Simulation summary

transition-state theory on rev-vdW-DF2//r2SCAN+rVV10 (no better than guessing on published processes) gives the initial uptake of (2,4-dimethylpentadienyl)(ethylcyclopentadienyl)ruthenium after the inhibitor butanal (100 Pa; a layer with a one-molecule gap in each cell wherever it stays) on bare Ru(0001) vs. methylated a-SiO2 as a SiOCH model (2.8 nm⁻² Si-CH3, 1.4 nm⁻² OH) (at 10 Pa precursor) (remark: this method missed its lab check on sticking probabilities; first steps on ideal surfaces, not a film's selectivity; one patch of a glass that a learned potential made; the limits are for a further step that takes 1 s or no time; the slab may have a lower form; this approach missed its lab check on selectivity; uptake on Ru(0001) may be too high; uptake on SiOCH may be too low) a lower bound on the orders of magnitude by which uptake is faster on Ru(0001) than on SiOCH at 150 °C of 7.9 and an upper bound on log10 of the uptake-rate ratio, Ru(0001) to SiOCH, at 150 °C of 9.4.